crystal & case & theory & remark & net W deposition per ALD cycle at 200 °C [atoms/nm²] & net W deposition per ALD cycle at 300 °C [atoms/nm²] & net W deposition per ALD cycle at 400 °C [atoms/nm²] \\
\hline
thermal ALD of W on W(110) using W(C6H6)2 and O3 & doses: 10 Pa for 2 s then 100 Pa for 10 s, with 5 s purges & a mean-field microkinetic model on r²SCAN+rVV10//rev-vdW-DF2 (worse than guessing on published processes) & this model missed its lab check; the growth of metal is probably false, as such processes give oxides; the model has no sink for the precursor's carbon, so any that stays limits growth; saturation is unsure, as dense layers rebuild the surface; no growth of W, with solid W17O47 favoured; that may be false, as this functional puts deposition too far uphill; the lack of growth may be false, as a ligand can't leave in the model & 0.00 & 0.00 & 0.00 \\